Calculated properties

Formula & Space group & Case & Theory & WF [eV] & measured \\
\hline
MnAl3 & P42/mnm & (100) surface & r²SCAN & 3.77 & - \\
epsilon1-Cu3Ge & Pmmn & (100) surface & r²SCAN & 4.83 & Cu3Ge (ε1 (orthorhombic), Pmmn): work function 4.47 eV (film, epitaxial on c-plane sapphire, twinned, average over surface, KPFM) \\
Th$_2$NiP$_2$ & P6$_3$/mmc, hexagonal & (10-14) surface, no spin & r²SCAN & 3.08 & - \\
NdNi2Bi2 & P4/nmm, tetragonal & (201) surface plane, NSP calculation & r²SCAN & 3.65 & - \\
Fe$_8$Co$_2$Ga & C2/m, monoclinic & (310) surface & r²SCAN & 4.06 & - \\
HfCoSi$_3$ & Cmmm, orthorhombic & (131) surface, no spin & r²SCAN & 4.43 & - \\
CaB$_2$C$_6$ & P6/mmm, hexagonal & (0001) surface & r2SCAN+rVV10 & 2.60 & - \\
TiIrSi & Pnma, orthorhombic & (101) surface & r²SCAN & 4.18 & - \\
Cu$_3$AsSe$_4$ & Pmn2$_1$, orthorhombic & (110) surface & r²SCAN & 5.51 & - \\
CaNi$_2$As$_2$ & I4/mmm, tetragonal & (102) surface, no spin & r²SCAN & 4.27 & - \\
CoAlSi & P2$_1$/m, monoclinic & (010) surface, no spin & r²SCAN & 4.85 & - \\
ScTi2Ga4 & I4/mmm & (112) surface & r²SCAN & 4.06 & - \\